## InAsS₄, nanosheet, both in-plane lattice constants changed by +2%
PBE results
energy relative to the unstrained cell: 6.797 meV/atom
mean in-plane stress, positive in tension: 1.535 N/m

## iridium cobalt nickel silicide (IrCoNi₂Si₄) (Pm, monoclinic), +1.5% biaxial strain parallel to (001)
PBEsol results
density of states within about 0.2 eV of the Fermi level: 0.374 states/eV per atom
energy relative to the unstrained cell: 5.473 meV/atom
mean in-plane stress, positive in tension: 4.739 GPa

## GaBN₂ (R3m, rhombohedral), 20 GPa
MS2 results
hole mass (harmonic mean over directions): 0.595 m_e

## TiTlAlAs2 (P-4m2)
PBE results
volume: 26.4 Å³ per atom

## CdSnO2 (P4mm)
LDA results
formation energy: -1.18 eV per atom

## HgZn5S6 (P3m1)
Stillinger-Weber (force field) results
elastic constant C44: 20.89 GPa

## tin selenide (SnSe), nanosheet, both in-plane lattice constants changed by +4.8%
LDA results
electron affinity: 3.98 eV

## W2SeTe3 (P3m1), +3.6% biaxial strain in the (0001) plane
optB88-vdW results
lowest optical phonon at the zone centre (negative if imaginary): 18.27 cm⁻¹